crystal; case; method; remark; result
trigonal LiNbO3; substitutional Pt on the Li site; r2SCAN; the spin is unsure; "on-site magnetic moment of Pt in the +5 charge state, integrated over the PAW sphere 0.59 μB; on-site magnetic moment of Pt in the +4 charge state, integrated over the PAW sphere 0.35 μB; on-site magnetic moment of Pt in the -2 charge state, integrated over the PAW sphere 0.00 μB"
unmodified RuAl (110) surface; ordered monolayer of the phosphonic acid C12H11O3P (R-PO(OH)2 → RPO3H* + ½ H2, R = biphenyl-4-yl), 3.19 molecules per nm², 2 per cell; rev-vdW-DF2; "not checked against measurements; r2SCAN+rVV10's magnetism here may be an artefact"; "average reaction energy per adsorbate (uncoated surface and gas as reference, negative = favourable) -2.57 eV; area-normalized reaction energy with respect to the uncoated substrate and the vapor (negative values favorable) -8.2 eV/nm²; surface work function prior to functionalisation 4.95 eV"
CuAu-type InGaAs2; defect pair of substitutional Si on the In site and an In vacancy defect, In and Ga in alternate (001) planes (the real alloy is mostly random), charge -2, atom: As with 2 Ga at 2.45 Å and 1 In at 2.61 Å, 2.2 Å from the defect; PBEsol ΔSCF on r2SCAN geometries; "such values missed their lab check; one k-point can split like atoms by about 0.3 eV"; As 3d core-level binding energy shift from the defect-free crystal -0.86 eV
pristine bixbyite-type In2O3(111); "C atom (bonded to H, 2 C and Hf; one of 5 alike) of intact adsorbed HfCp(NMe2)3, coverage 0.56 per nm²"; HSE06 ΔSCF on r2SCAN+rVV10 geometries; "its lab check passed, but had no case like this; at best metastable, as a reacted form is lower"; C 1s binding energy (referenced to the vacuum level of the adsorbate-free surface, calibrated to one measured line) 290.04 eV
gas-phase adduct of AlCl3 with CH3CH2OH preceding protonolysis to Al(CH3CH2O)Cl2 and HCl; singlet; ωB97X-D3(BJ); -; "separation of the hydrogen and chlorine atoms between which the reaction forms a bond 2.74 Å; Mayer bond order of the H–Cl bond formed in the reaction 0.00"
hydroxylated monoclinic ZrO2(-111), with 4.5 bridging OH per nm²; C atom (bonded to 2 C and F, and to Zr of the surface) of intact adsorbed hexafluorobutadiene, coverage 0.75 per nm²; r2SCAN on r2SCAN+rVV10 geometries; -; "Q_Bader of C (ground state) 0.29 e; net Bader charge of the core-ionized carbon atom, core-hole charge included -0.52 e; Bader electrons gained by the adsorbate upon core-hole creation (overestimates the charge transfer) 0.30"
zinc-blende SiGe; substitutional Ag on the Si site, an ordered alloy, net spin 2 μB at charge -1 and 1 μB at charge -2; DD-r2SCAN; "the spin is unsure; the carrier changes its orbital on the way; from an extrapolated curve; such barriers missed their lab check, and real ones can be far lower"; "ΔEb for electron capture, q = -1 (classical, from potential energy curves along the configuration coordinate) 0.09 eV; classical hole-capture energy barrier from the crossing of the configuration-coordinate curves, initial charge -2 1.72 eV"
α-cristobalite SiO2(101) slab bearing 4.9 single silanols (≡Si-OH) per square nanometer of surface; "band of the O-H stretch of weakly hydrogen-bonded OH bonded to Si (the 3rd highest in wavenumber of 3 such; one mode per cell) at the reacting site after the step Hf-O-H* + HfCl4 → Hf-O-HfCl3* + HCl (earlier: HfCl4 binds at O-H and loses Cl as HCl, then H2O replaces the grafted group's Cl with OH, releasing HCl (three times)), 1.6 nm² cell"; rev-vdW-DF2; the product may have lower forms; mean length of the bonds involved in the stretch 0.982 Å